Calculated properties

- interstitial hydrogen close to the interface of SiO2 with the (001) face of silicon (model 2), d = 1.4 Å into Si from interface 1, 2-fold Si coordination for q = +1, 1-fold for q = -1: DFT-r2SCAN (remark: one site in one model; includes a wider rearrangement of the stack; the same calculation in HSE06 missed its lab check) effective correlation energy U_eff at charge state 0 0.40 eV